{"compound": "Cd2Zn6S7Se", "space_group": "P3m1", "system": "neutral Zn vacancy (site 3 of 6), 48-atom cell, from the pure elements", "method": "SevenNet-0 (machine-learned potential)", "ΔE_f [eV]": 3.30}
{"compound": "SrCd2P2", "system": "(0001) film, about 15 Å thick (on the ordered crystal's own axes), with Mg for the outermost Cd", "method": "HSE06@PBE", "ionization energy [eV]": 4.24}
{"compound": "ZrTiGe2Si2", "space_group": "F222", "method": "DFT-PBE", "density of electronic states g(E) within roughly 0.2 eV on either side of the Fermi level [states/eV per atom]": 0.367, "G_VRH [GPa]": 92.07, "Hill Young's modulus E_H [GPa]": 220.8}
{"compound": "GeSi4C", "space_group": "P3m1", "method": "DFT-PBEsol", "density of electronic states g(E) within roughly 0.2 eV on either side of the Fermi level [states/eV per atom]": 0.151, "G_VRH [GPa]": 51.18, "Hill Young's modulus E_H [GPa]": 130.5, "elastic modulus C11 [GPa]": 142.9, "elastic modulus C12 [GPa]": 57.91, "elastic modulus C13 [GPa]": 61.73}
{"compound": "CrB-type scandium monosilicide (0 0 1)", "space_group": "Cmcm", "system": "9.1-Å-thick slab", "method": "DFT-PBEsol", "density of electronic states g(E) within roughly 0.2 eV on either side of the Fermi level [states/eV per atom]": 0.524}
{"compound": "ordered GaP0.6As0.4 (1 0 0)", "space_group": "I-4m2", "system": "5.9-Å-thick slab", "method": "DFT-r2SCAN", "remark": "doubtful: it includes the strain energy of another functional's geometry", "surface energy [J/m^2]": 0.88}
{"compound": "4H-zinc selenide (10-10)", "space_group": "P6_3mc", "system": "10.3-Å-thick slab", "method": "PET-OMat-S (machine-learned potential)", "surface energy [J/m^2]": 0.38, "lab value": "ZnSe (F-43m): surface energy 0.6 J/m² ((110) face, fracture energy, fracture experiments)"}
{"compound": "ZrSnS4", "space_group": "P-3m1", "system": "neutral interstitial Zr, 24-site supercell, all Δμ = 0 relative to the elemental phases", "method": "SevenNet-l3i5+D3(BJ) (machine-learned potential)", "ΔE_f [eV]": -2.75}
{"compound": "Cs2BrI", "space_group": "P4/mmm", "system": "(110) surface, 15.5 Å film", "method": "WC", "calculated direct band gap [eV]": 3.639}
{"compound": "ordered Zr0.5Ti0.5O2 (0 0 1)", "space_group": "P2/c", "system": "10.2-Å-thick slab", "method": "DFT-HSE06", "ionization energy [eV]": 7.09}
{"compound": "indium monotelluride (InTe)", "space_group": "R3m", "system": "neutral In vacancy (site 1 of 2), +1.2% biaxial (0001) strain, 28-atom supercell, In-rich conditions", "method": "MACE-MPA-0+D3(BJ) (machine-learned potential)", "ΔE_f [eV]": 1.52}
{"compound": "MoSeTe", "space_group": "P-3m1", "method": "PBE+D3(BJ)", "E_f [eV per atom]": -0.46}
{"compound": "zinc-blende CdS", "space_group": "F-43m", "method": "CHGNet 0.3.0+D3(BJ) (machine-learned potential)", "longitudinal sound speed in the polycrystalline material [km/s]": 4.269, "S-wave velocity of the polycrystalline material [km/s]": 2.050, "Debye temperature from elastic constants [K]": 233.8, "lab value": "CdS (P63mc): longitudinal speed of sound 4.5 km/s (300 K); CdS (hexagonal, point group 6mm, P63mc): transverse speed of sound 1.8 km/s (single crystal, shear mode); CdS (wurtzite, P63mc): Debye temperature 219 K (0 K)"}
{"compound": "ordered Si0.5Ge2.5N4", "space_group": "Pm", "system": "neutral Si antisite on the Ge site (site 1 of 5), 28-site supercell, all Δμ = 0 relative to the elemental phases", "method": "SevenNet-l3i5+D3(BJ) (machine-learned potential)", "ΔE_f [eV]": -2.39}
{"compound": "Na2Au (1 0 0)", "space_group": "I4/mcm", "system": "11.1-Å-thick slab", "method": "DFT-PBE", "remark": "doubtful", "density of electronic states g(E) within roughly 0.2 eV on either side of the Fermi level [states/eV per atom]": 0.307}
{"compound": "α-platinum dioxide", "space_group": "P6_3mc", "system": "free-standing 2D crystal, 1-layer-thick film", "method": "DFT (LDA)", "E_vac − E_CBM [eV]": 5.71}
{"compound": "ordered Ga0.25In0.75N", "space_group": "P3m1", "system": "N-site C (site 3 of 4), 6.25% C-doped", "method": "DFT-PBEsol", "cell parameter a [Å]": 3.438, "unit cell dimension c [Å]": 11.29, "mean distance between the dopant and its 4 nearest neighbours [Å]": 2.145, "per-atom volume change ΔV/V_0 [%]": 0.391}
{"compound": "ordered Mg0.5Zn0.5F2 (1 0 0)", "space_group": "Cmmm", "system": "6.5-Å-thick slab", "method": "optB88-vdW", "ionization energy [eV]": 9.65}
{"compound": "actinium dihydride (AcH2)", "space_group": "Fm-3m", "system": "(1 1 1) slab, 13.5-Å-thick slab", "method": "DFT-r2SCAN", "work function [eV]": 2.23}
{"compound": "Sb3V3N8", "space_group": "R3", "system": "N-site C (next to 3 V), 1 in every 16 substituted", "method": "PBE0", "remark": "doubtful", "calculated largest energy gap near the Fermi level [eV]": 1.781}
{"compound": "PtPdSe2S2", "space_group": "P21/c", "system": "(001) surface, 8.4 Å film", "method": "HSE06@PBE", "ionization energy [eV]": 5.25}
{"compound": "Ta", "space_group": "Im-3m", "system": "Mo substituting for Ta, 1 in 32", "method": "PET-OMAD-S (machine-learned potential)", "energy of substitution [eV]": -0.39}
{"compound": "NiCu3 (1 1 0)", "space_group": "Pmmm", "system": "6.2-Å-thick slab", "method": "DFT-r2SCAN", "work function [eV]": 4.86}
{"compound": "ordered Sn0.5Ge0.5Se", "space_group": "P2_1/m", "system": "free-standing 2D crystal, 2 layers thick", "method": "HSE06@PBE", "calculated direct band gap [eV]": 1.359}
{"compound": "Ca6SiCO2", "space_group": "Fm-3m", "method": "DFT-PBEsol", "max. Γ phonon freq. (computed cell) [cm^-1]": 441.1}
{"compound": "IrPt4 (0 0 1)", "space_group": "I4/m", "system": "3.9-Å-thick slab", "method": "MACE-MPA-0 (machine-learned potential)", "surface energy [J/m^2]": 2.00}
{"compound": "YPtCd", "system": "film with its surfaces parallel to the (110) planes, with a thickness of about 8 Å", "method": "DFT-PBEsol", "cell parameter a [Å]": 5.166, "lattice parameter b [Å]": 9.177, "mean nearest-neighbour (NN) spacing [Å]": 2.849, "geometric thickness (center to center of the outermost atoms) [Å]": 5.379}
{"compound": "zinc selenate (ZnSeO4)", "space_group": "P2/c", "system": "(0 0 1) slab, 4.8-Å-thick slab", "method": "HSE06@PBE", "remark": "doubtful: the cells may differ in a second way, such as a distortion that only some of them made, so their differences needn't come from the stated change", "calculated direct band gap [eV]": 4.984}
{"compound": "LiBiCl4", "space_group": "C2/m", "system": "free-standing 2D crystal, 2 layers thick", "method": "PBEsol+D3(BJ)", "E_vac − E_CBM [eV]": 4.68}
{"compound": "Ga2AlSb3 (11-20)", "space_group": "P3m1", "system": "6.6-Å-thick slab", "method": "HSE06@PBE", "calculated direct band gap [eV]": 1.018}
{"compound": "Ti2CN (10-10)", "space_group": "R-3m", "system": "3.5-Å-thick slab", "method": "DFT-PBEsol", "mean nearest-neighbour (NN) spacing [Å]": 1.980, "height difference between the highest and lowest nuclei in the film [Å]": 2.127, "separation of the closest pair of atoms [Å]": 1.948}
{"compound": "Sn2PtS4Se2", "system": "Se-site Sb in a sheet, 1 in every 6 substituted", "method": "DFT-PBE", "remark": "doubtful: the moment doesn't fit the electron count, so bands are partly filled on this k-mesh", "cell spin magnetic moment [Bohr magnetons]": 0.500, "largest local spin magnetic moment μ_spin [Bohr magnetons]": 0.074}